Relaxed structures from a DFT study of Ni(PF3)4 adsorbed on Ni/Si-terminated NiSi(111) precovered with 2.6 N(CH3)2 per nm²

They can include metastable forms and reference structures, such as a clean host or a free molecule. Learned potentials proposed many of the starting structures, and made any amorphous part.

A slab (C8F12H24N4Ni57P4Si64), relaxed in rev-vdW-DF2 with the first 68 atoms held:
173
Lattice="12.7812 0 0 -2.3901 12.0786 0 0 0 30" pbc="T T F"
Si 12.391 1.375 6
Si 5.402 4.395 6
Si 11.195 7.415 6
Si 4.207 10.434 6
Ni 7.761 0.351 6.214
Ni 0.773 3.371 6.214
Ni 6.566 6.391 6.214
Ni -0.422 9.41 6.214
Si 2.795 2.331 6.349
Si 8.588 5.351 6.349
Si 1.6 8.37 6.349
Si 7.393 11.39 6.349
Si 8.068 2.721 6.425
Si 1.08 5.741 6.425
Si 6.873 8.76 6.425
Si -0.115 11.78 6.425
Ni 10.09 1.681 6.56
Ni 3.102 4.701 6.56
Ni 8.895 7.721 6.56
Ni 1.907 10.74 6.56
Si 5.46 0.657 6.774
Si 11.253 3.677 6.774
Si 4.265 6.697 6.774
Si 10.058 9.716 6.774
Ni 4.741 2.824 7.511
Ni 10.534 5.844 7.511
Ni 3.546 8.863 7.511
Ni 9.339 11.883 7.511
Ni 1.213 1.257 7.78
Ni 7.007 4.277 7.78
Ni 0.018 7.296 7.78
Ni 5.811 10.316 7.78
Si 7.483 0.404 8.517
Si 0.494 3.424 8.517
Si 6.288 6.443 8.517
Si -0.701 9.463 8.517
Ni 8.646 2.4 8.731
Ni 1.658 5.42 8.731
Ni 7.451 8.439 8.731
Ni 0.463 11.459 8.731
Si 10.668 1.36 8.866
Si 3.16 1.75 8.942
Si 3.68 4.379 8.866
Si 8.953 4.77 8.942
Si 9.473 7.399 8.866
Si 1.965 7.789 8.942
Si 2.485 10.419 8.866
Si 7.758 10.809 8.942
Ni 5.182 0.71 9.077
Ni 10.975 3.73 9.077
Ni 3.987 6.749 9.077
Ni 9.78 9.769 9.077
Si 6.345 2.706 9.291
Si -0.643 5.725 9.291
Si 5.15 8.745 9.291
Si -1.838 11.765 9.291
Ni -0.167 1.853 10.028
Ni 5.627 4.873 10.028
Ni -1.362 7.892 10.028
Ni 4.432 10.912 10.028
Ni 9.087 0.286 10.296
Ni 2.099 3.305 10.296
Ni 7.892 6.325 10.296
Ni 0.903 9.345 10.296
Si 8.368 2.453 11.033
Si 1.38 5.472 11.033
Si 7.173 8.492 11.033
Si 0.185 11.512 11.033
Ni 9.517 4.461 11.25
Ni 3.725 1.44 11.255
Ni 2.53 7.482 11.256
Ni 8.32 10.501 11.252
Si 5.749 0.368 11.432
Si 11.537 3.388 11.427
Si 4.549 6.407 11.426
Si 10.341 9.428 11.423
Si 11.022 0.788 11.467
Si 4.035 3.806 11.477
Si 9.828 6.826 11.473
Si 2.841 9.847 11.477
Ni 6.055 2.738 11.577
Ni -0.934 5.757 11.577
Ni 4.859 8.776 11.579
Ni -2.128 11.796 11.572
Si 1.436 1.715 11.76
Si 7.231 4.734 11.756
Si 0.243 7.753 11.756
Si 6.031 10.776 11.759
Ni 7.691 0.893 12.6
Ni 0.699 3.904 12.583
Ni 6.497 6.923 12.579
Ni -0.492 9.943 12.575
Ni 9.925 2.341 12.848
Ni 8.73 8.379 12.85
Ni 2.936 5.36 12.851
Ni 1.741 11.399 12.858
Si 3.372 1.393 13.636
Si 9.17 4.413 13.626
Si 2.171 7.421 13.637
Si 7.967 10.443 13.628
Ni 11.502 0.439 13.671
Ni 4.497 3.473 13.699
Ni 10.293 6.488 13.691
Ni 3.3 9.5 13.696
Ni 1.039 1.61 13.932
Si 6.426 2.348 13.945
Ni 6.832 4.628 13.925
Ni -0.158 7.635 13.923
Ni 5.636 10.656 13.93
Si -1.739 11.404 13.938
Si 11.872 2.812 13.985
Si -0.561 5.357 13.951
Si 4.893 5.841 13.98
Si 5.238 8.377 13.953
Si 10.688 8.854 13.971
Si 3.697 11.87 13.991
Si 9.283 0.592 14.302
Si 2.271 3.633 14.323
Si 8.066 6.645 14.315
Si 1.074 9.654 14.311
H 9.121 2.981 15.94
N 9.141 0.874 16.02
N 2.023 3.965 16.012
H 2.866 5.901 15.985
N 7.818 6.97 16.008
H 8.635 8.916 15.982
N 0.797 9.955 16.006
H 1.431 11.966 15.988
H 1.255 2.037 16.404
H 6.995 5.06 16.383
H 0.242 7.957 16.408
H 6.713 10.892 16.474
C 9.367 2.17 16.638
C 0.932 11.244 16.65
C 2.414 5.189 16.689
C 8.357 8.13 16.698
C 1.426 2.997 16.919
C 7.368 5.94 16.932
C 0.244 8.945 16.896
H -0.054 11.662 16.94
H 10.422 2.294 16.96
C 6.918 11.856 16.961
H 1.537 5.679 17.155
H -0.801 9.182 17.179
F 3.993 9.837 17.189
F 6.114 1.135 17.277
H 0.447 3.353 17.298
H 9.256 7.869 17.292
H 7.602 8.546 17.389
H 7.944 11.829 17.384
H 8.725 2.282 17.531
H 3.151 4.98 17.489
H 8.19 5.611 17.599
H 6.543 6.318 17.566
H 1.532 11.146 17.576
H 2.087 2.816 17.787
H 0.842 8.878 17.824
H 6.214 11.97 17.807
F 4.298 1.721 18.707
P 5.75 1.102 18.808
P 4.099 9.765 18.756
F 5.546 9.13 18.857
F 3.273 8.433 18.975
F 6.51 2.421 19.242
Ni 3.652 11.439 19.941
F 0.539 10.863 20.275
F 6.686 12.034 20.683
P 1.909 11.052 21.038
P 5.245 11.757 21.265
F 1.836 9.761 21.942
F 3.809 0.025 22.109
F 7.57 0.884 22.28
F 5.637 10.622 22.29

A slab (C8F12H24N4Ni57P4Si64), relaxed in rev-vdW-DF2 with the first 68 atoms held:
173
Lattice="12.7812 0 0 -2.3901 12.0786 0 0 0 30" pbc="T T F"
Si 12.391 1.375 6
Si 5.402 4.395 6
Si 11.195 7.415 6
Si 4.207 10.434 6
Ni 7.761 0.351 6.214
Ni 0.773 3.371 6.214
Ni 6.566 6.391 6.214
Ni -0.422 9.41 6.214
Si 2.795 2.331 6.349
Si 8.588 5.351 6.349
Si 1.6 8.37 6.349
Si 7.393 11.39 6.349
Si 8.068 2.721 6.425
Si 1.08 5.741 6.425
Si 6.873 8.76 6.425
Si -0.115 11.78 6.425
Ni 10.09 1.681 6.56
Ni 3.102 4.701 6.56
Ni 8.895 7.721 6.56
Ni 1.907 10.74 6.56
Si 5.46 0.657 6.774
Si 11.253 3.677 6.774
Si 4.265 6.697 6.774
Si 10.058 9.716 6.774
Ni 4.741 2.824 7.511
Ni 10.534 5.844 7.511
Ni 3.546 8.863 7.511
Ni 9.339 11.883 7.511
Ni 1.213 1.257 7.78
Ni 7.007 4.277 7.78
Ni 0.018 7.296 7.78
Ni 5.811 10.316 7.78
Si 7.483 0.404 8.517
Si 0.494 3.424 8.517
Si 6.288 6.443 8.517
Si -0.701 9.463 8.517
Ni 8.646 2.4 8.731
Ni 1.658 5.42 8.731
Ni 7.451 8.439 8.731
Ni 0.463 11.459 8.731
Si 10.668 1.36 8.866
Si 3.16 1.75 8.942
Si 3.68 4.379 8.866
Si 8.953 4.77 8.942
Si 9.473 7.399 8.866
Si 1.965 7.789 8.942
Si 2.485 10.419 8.866
Si 7.758 10.809 8.942
Ni 5.182 0.71 9.077
Ni 10.975 3.73 9.077
Ni 3.987 6.749 9.077
Ni 9.78 9.769 9.077
Si 6.345 2.706 9.291
Si -0.643 5.725 9.291
Si 5.15 8.745 9.291
Si -1.838 11.765 9.291
Ni -0.167 1.853 10.028
Ni 5.627 4.873 10.028
Ni -1.362 7.892 10.028
Ni 4.432 10.912 10.028
Ni 9.087 0.286 10.296
Ni 2.099 3.305 10.296
Ni 7.892 6.325 10.296
Ni 0.903 9.345 10.296
Si 8.368 2.453 11.033
Si 1.38 5.472 11.033
Si 7.173 8.492 11.033
Si 0.185 11.512 11.033
Ni 3.722 1.442 11.249
Ni 9.517 4.462 11.254
Ni 2.527 7.48 11.252
Ni 8.323 10.5 11.255
Si 5.742 0.369 11.422
Si 11.537 3.388 11.425
Si 4.55 6.408 11.427
Si 10.347 9.428 11.433
Si 11.023 0.787 11.477
Si 4.035 3.808 11.475
Si 9.828 6.828 11.478
Si 2.84 9.845 11.467
Ni 6.054 2.738 11.577
Ni -0.935 5.758 11.578
Ni 4.862 8.777 11.574
Ni -2.13 11.798 11.577
Si 1.437 1.715 11.757
Si 7.231 4.734 11.756
Si 0.237 7.757 11.762
Si 6.036 10.773 11.759
Ni 7.688 0.882 12.579
Ni 0.704 3.905 12.578
Ni 6.496 6.925 12.578
Ni -0.494 9.952 12.601
Ni 1.739 11.4 12.845
Ni 9.924 2.341 12.85
Ni 2.939 5.363 12.852
Ni 8.73 8.382 12.855
Si 3.374 1.394 13.625
Si 9.161 4.403 13.636
Si 2.174 7.428 13.627
Si 7.972 10.456 13.636
Ni 11.481 0.458 13.704
Ni 4.502 3.469 13.693
Ni 10.293 6.484 13.695
Ni 3.32 9.501 13.672
Ni 1.04 1.609 13.927
Si 6.431 2.338 13.948
Ni 6.829 4.616 13.923
Ni -0.158 7.642 13.934
Si 5.246 8.38 13.949
Ni 5.638 10.666 13.931
Si -1.76 11.409 13.944
Si 11.882 2.823 13.979
Si -0.555 5.362 13.951
Si 4.895 5.84 13.988
Si 10.683 8.852 13.997
Si 3.689 11.869 13.969
Si 9.254 0.613 14.327
Si 2.276 3.631 14.311
Si 8.062 6.636 14.303
Si 1.099 9.658 14.307
H 8.235 9.001 15.917
N 8.966 0.966 16.007
H 9.964 2.827 16.006
N 2.039 3.937 16.005
H 2.742 5.925 15.978
N 7.79 6.945 15.996
N 0.965 9.945 16.023
H 1.059 12.051 15.956
H 1.39 1.963 16.373
H 7.288 4.937 16.407
H 5.681 11.173 16.417
H 0.779 7.892 16.477
C 1.273 11.222 16.645
C 9.397 2.175 16.685
C 2.392 5.166 16.691
C 8.097 8.198 16.654
C 8.206 0.086 16.88
C 1.573 2.904 16.916
C 7.511 5.874 16.941
H 2.339 11.289 16.949
C 1.084 8.833 16.958
H 7.198 0.498 17.095
H 8.529 2.748 17.064
H 1.516 5.577 17.229
H 9.029 8.118 17.253
H 7.273 8.491 17.331
H 2.124 8.719 17.328
F -1.819 10.292 17.337
F 8.798 11.293 17.322
H 0.623 3.2 17.402
H 3.196 4.99 17.433
H 10.046 1.93 17.549
H 0.654 11.361 17.549
H 8.373 5.697 17.615
H 6.633 6.125 17.565
H 2.321 2.71 17.71
H 0.426 8.996 17.83
H 6.341 12.032 17.842
F 0.251 0.383 18.276
P 9.982 11.026 18.326
F 11.088 7.568 19.133
F 6.491 9.655 19.745
F 8.985 7.054 20.135
P 10.118 8.151 20.234
Ni 9.594 10.178 20.203
P 7.561 10.379 20.653
F 6.91 11.818 20.654
F -0.481 11.299 21.423
F 10.863 7.576 21.503
P -2.045 11.209 21.623
F 0.067 0.665 21.869
F 7.023 9.893 22.055
F -2.05 10.736 23.127

A slab (C8F12H24N4Ni57P4Si64), relaxed in rev-vdW-DF2 with the first 68 atoms held:
173
Lattice="12.7812 0 0 -2.3901 12.0786 0 0 0 30" pbc="T T F"
Si 12.391 1.375 6
Si 5.402 4.395 6
Si 11.195 7.415 6
Si 4.207 10.434 6
Ni 7.761 0.351 6.214
Ni 0.773 3.371 6.214
Ni 6.566 6.391 6.214
Ni -0.422 9.41 6.214
Si 2.795 2.331 6.349
Si 8.588 5.351 6.349
Si 1.6 8.37 6.349
Si 7.393 11.39 6.349
Si 8.068 2.721 6.425
Si 1.08 5.741 6.425
Si 6.873 8.76 6.425
Si -0.115 11.78 6.425
Ni 10.09 1.681 6.56
Ni 3.102 4.701 6.56
Ni 8.895 7.721 6.56
Ni 1.907 10.74 6.56
Si 5.46 0.657 6.774
Si 11.253 3.677 6.774
Si 4.265 6.697 6.774
Si 10.058 9.716 6.774
Ni 4.741 2.824 7.511
Ni 10.534 5.844 7.511
Ni 3.546 8.863 7.511
Ni 9.339 11.883 7.511
Ni 1.213 1.257 7.78
Ni 7.007 4.277 7.78
Ni 0.018 7.296 7.78
Ni 5.811 10.316 7.78
Si 7.483 0.404 8.517
Si 0.494 3.424 8.517
Si 6.288 6.443 8.517
Si -0.701 9.463 8.517
Ni 8.646 2.4 8.731
Ni 1.658 5.42 8.731
Ni 7.451 8.439 8.731
Ni 0.463 11.459 8.731
Si 10.668 1.36 8.866
Si 3.16 1.75 8.942
Si 3.68 4.379 8.866
Si 8.953 4.77 8.942
Si 9.473 7.399 8.866
Si 1.965 7.789 8.942
Si 2.485 10.419 8.866
Si 7.758 10.809 8.942
Ni 5.182 0.71 9.077
Ni 10.975 3.73 9.077
Ni 3.987 6.749 9.077
Ni 9.78 9.769 9.077
Si 6.345 2.706 9.291
Si -0.643 5.725 9.291
Si 5.15 8.745 9.291
Si -1.838 11.765 9.291
Ni -0.167 1.853 10.028
Ni 5.627 4.873 10.028
Ni -1.362 7.892 10.028
Ni 4.432 10.912 10.028
Ni 9.087 0.286 10.296
Ni 2.099 3.305 10.296
Ni 7.892 6.325 10.296
Ni 0.903 9.345 10.296
Si 8.368 2.453 11.033
Si 1.38 5.472 11.033
Si 7.173 8.492 11.033
Si 0.185 11.512 11.033
Ni 8.321 10.5 11.249
Ni 3.723 1.442 11.253
Ni 9.517 4.46 11.251
Ni 2.528 7.482 11.258
Si 5.743 0.367 11.429
Si 11.538 3.387 11.427
Si 4.55 6.407 11.431
Si 10.342 9.427 11.423
Si 11.023 0.787 11.474
Si 4.034 3.808 11.478
Si 9.829 6.824 11.47
Si 2.839 9.847 11.477
Ni 6.053 2.737 11.577
Ni -0.932 5.756 11.575
Ni 4.857 8.778 11.577
Ni -2.13 11.796 11.575
Si 1.437 1.715 11.758
Si 7.228 4.734 11.758
Si 0.241 7.754 11.761
Si 6.035 10.773 11.755
Ni 7.691 0.885 12.578
Ni 0.703 3.906 12.58
Ni 6.495 6.927 12.585
Ni -0.495 9.944 12.582
Ni 8.728 8.378 12.846
Ni 9.926 2.34 12.852
Ni 2.939 5.363 12.856
Ni 1.742 11.4 12.854
Si 3.369 1.387 13.636
Si 9.165 4.406 13.626
Si 2.173 7.428 13.642
Si 7.972 10.45 13.623
Ni 11.492 0.448 13.69
Ni 4.499 3.467 13.697
Ni 10.303 6.482 13.68
Ni 3.299 9.508 13.7
Ni 1.037 1.607 13.928
Si 6.429 2.338 13.948
Ni 6.832 4.617 13.928
Ni -0.155 7.645 13.933
Si 5.232 8.38 13.943
Ni 5.638 10.66 13.923
Si -1.746 11.406 13.942
Si 11.879 2.821 13.986
Si -0.548 5.363 13.95
Si 4.897 5.835 13.995
Si 10.679 8.851 13.968
Si 3.7 11.877 13.988
Si 9.265 0.603 14.305
Si 2.271 3.628 14.315
Si 8.077 6.635 14.3
Si 1.075 9.668 14.326
H 8.314 8.988 15.908
N 9.05 0.892 16.006
H 9.654 2.912 15.975
N 2.016 3.945 16.006
H 2.73 5.93 15.97
N 7.907 6.923 16.009
N 0.8 10.002 16.014
H 1.714 11.907 16.025
H 1.345 1.981 16.389
H 7.623 4.875 16.428
H 0.016 8.086 16.437
H 6.144 10.961 16.385
C 9.323 2.144 16.687
C 2.377 5.174 16.686
C 8.157 8.197 16.654
C 1.069 11.277 16.655
C 1.558 2.918 16.927
C 0.046 9.099 16.87
H 0.133 11.836 16.853
C 6.236 11.922 16.918
C 7.81 5.822 16.957
H -1.003 9.437 17.002
H 8.415 2.519 17.2
H 1.506 5.594 17.224
H 9.054 8.148 17.304
H 7.297 8.493 17.283
F 3.842 9.559 17.29
H 7.636 0.076 17.358
H 0.626 3.231 17.438
H 3.183 4.997 17.426
H 10.115 2.013 17.45
H 8.745 5.721 17.545
H 1.582 11.121 17.622
H 2.323 2.713 17.702
H 6.977 5.983 17.664
F 4.889 7.446 17.663
H 6.967 11.803 17.741
H 0.514 9.04 17.869
F 2.706 7.854 18.513
P 4.121 8.561 18.473
F 3.416 12.012 19.529
F 7.951 9.932 19.641
F 7.597 7.613 20.084
Ni 4.889 9.286 20.286
F 7.993 0.311 20.399
P 6.959 9.009 20.452
P 4.447 11.32 20.506
F 4.061 6.641 21.844
P 3.96 8.216 21.829
F 7.621 9.182 21.875
F 3.818 11.817 21.867
F 2.397 8.338 22.012
F 4.383 8.482 23.325

A slab (C8F12H24N4Ni57P4Si64), relaxed in rev-vdW-DF2 with the first 68 atoms held:
173
Lattice="12.7812 0 0 -2.3901 12.0786 0 0 0 30" pbc="T T F"
Si 12.391 1.375 6
Si 5.402 4.395 6
Si 11.195 7.415 6
Si 4.207 10.434 6
Ni 7.761 0.351 6.214
Ni 0.773 3.371 6.214
Ni 6.566 6.391 6.214
Ni -0.422 9.41 6.214
Si 2.795 2.331 6.349
Si 8.588 5.351 6.349
Si 1.6 8.37 6.349
Si 7.393 11.39 6.349
Si 8.068 2.721 6.425
Si 1.08 5.741 6.425
Si 6.873 8.76 6.425
Si -0.115 11.78 6.425
Ni 10.09 1.681 6.56
Ni 3.102 4.701 6.56
Ni 8.895 7.721 6.56
Ni 1.907 10.74 6.56
Si 5.46 0.657 6.774
Si 11.253 3.677 6.774
Si 4.265 6.697 6.774
Si 10.058 9.716 6.774
Ni 4.741 2.824 7.511
Ni 10.534 5.844 7.511
Ni 3.546 8.863 7.511
Ni 9.339 11.883 7.511
Ni 1.213 1.257 7.78
Ni 7.007 4.277 7.78
Ni 0.018 7.296 7.78
Ni 5.811 10.316 7.78
Si 7.483 0.404 8.517
Si 0.494 3.424 8.517
Si 6.288 6.443 8.517
Si -0.701 9.463 8.517
Ni 8.646 2.4 8.731
Ni 1.658 5.42 8.731
Ni 7.451 8.439 8.731
Ni 0.463 11.459 8.731
Si 10.668 1.36 8.866
Si 3.16 1.75 8.942
Si 3.68 4.379 8.866
Si 8.953 4.77 8.942
Si 9.473 7.399 8.866
Si 1.965 7.789 8.942
Si 2.485 10.419 8.866
Si 7.758 10.809 8.942
Ni 5.182 0.71 9.077
Ni 10.975 3.73 9.077
Ni 3.987 6.749 9.077
Ni 9.78 9.769 9.077
Si 6.345 2.706 9.291
Si -0.643 5.725 9.291
Si 5.15 8.745 9.291
Si -1.838 11.765 9.291
Ni -0.167 1.853 10.028
Ni 5.627 4.873 10.028
Ni -1.362 7.892 10.028
Ni 4.432 10.912 10.028
Ni 9.087 0.286 10.296
Ni 2.099 3.305 10.296
Ni 7.892 6.325 10.296
Ni 0.903 9.345 10.296
Si 8.368 2.453 11.033
Si 1.38 5.472 11.033
Si 7.173 8.492 11.033
Si 0.185 11.512 11.033
Ni 3.73 1.438 11.253
Ni 9.514 4.466 11.264
Ni 2.529 7.479 11.252
Ni 8.318 10.504 11.254
Si 5.762 0.371 11.432
Si 11.54 3.394 11.429
Si 4.55 6.402 11.425
Si 10.344 9.432 11.423
Si 11.02 0.796 11.46
Si 4.036 3.803 11.472
Si 9.827 6.83 11.473
Si 2.843 9.845 11.469
Ni 6.057 2.733 11.567
Ni -0.937 5.761 11.573
Ni 4.858 8.767 11.569
Ni -2.129 11.802 11.578
Si 1.439 1.716 11.756
Si 7.229 4.738 11.769
Si 0.243 7.752 11.753
Si 6.02 10.783 11.777
Ni 0.703 3.906 12.59
Ni 6.493 6.934 12.586
Ni -0.487 9.94 12.57
Ni 7.692 0.907 12.664
Ni 9.934 2.356 12.847
Ni 2.932 5.355 12.849
Ni 8.736 8.386 12.845
Ni 1.733 11.389 12.846
Si 3.379 1.39 13.627
Si 2.172 7.42 13.626
Si 7.96 10.436 13.623
Ni 11.498 0.432 13.66
Ni 4.513 3.472 13.685
Si 9.165 4.417 13.662
Ni 10.289 6.496 13.696
Ni 3.3 9.493 13.683
Ni 1.04 1.599 13.925
Si 6.47 2.417 13.909
Ni 6.837 4.678 13.947
Si -0.562 5.365 13.927
Ni -0.156 7.64 13.921
Si 5.244 8.398 13.944
Si -1.732 11.396 13.94
Si 11.88 2.813 14
Si 4.877 5.847 13.971
Si 10.694 8.864 13.985
Ni 5.635 10.669 13.956
Si 3.672 11.845 13.958
Si 9.319 0.602 14.325
Si 2.281 3.615 14.311
Si 8.072 6.684 14.336
Si 1.073 9.653 14.31
N 2.104 3.909 16.022
H 2.453 5.988 15.955
N 7.798 7.065 16.017
H 8.834 8.906 16.023
N 0.844 9.954 16.008
H 1.443 11.976 15.962
N 9.205 0.763 16.057
H 7.132 1.141 16.212
H 11.208 0.151 16.322
H 1.709 1.88 16.449
H 0.294 7.953 16.395
H 6.901 5.202 16.45
C 8.125 8.336 16.64
C 2.483 5.153 16.669
C 1.168 11.196 16.685
C 8.048 1.208 16.815
H 7.221 8.961 16.788
C 10.393 0.628 16.887
C 7.011 6.208 16.887
C 0.467 8.898 16.934
C 2.044 2.796 16.96
F 9.662 4.414 17.112
H 3.506 5.099 17.098
H 5.993 6.616 17.056
H 10.764 1.617 17.227
H 8.161 2.256 17.154
F -0.738 4.535 17.176
F 10.75 6.539 17.323
H 0.299 11.559 17.267
H 3.034 2.598 17.42
H 2.015 11.059 17.386
H 1.783 5.381 17.493
H -0.467 9.155 17.471
H 8.592 8.169 17.628
H 7.913 0.572 17.709
H 1.262 8.733 17.689
H 10.169 0.019 17.782
H 1.328 3.015 17.773
H 7.499 6.108 17.875
P 10.799 5.101 17.961
F 12.055 2.005 19.916
Ni 10.82 4.926 20.047
F 9.69 1.962 20.227
F 0.011 7.401 20.224
F 1.168 5.325 20.399
F 8.736 7.279 20.489
P 10.918 2.9 20.552
F 7.696 5.136 20.593
P -0.257 5.926 20.725
P 9.106 5.791 20.87
F 11.125 2.477 22.058
F -0.043 6.176 22.268
F 8.98 5.93 22.437
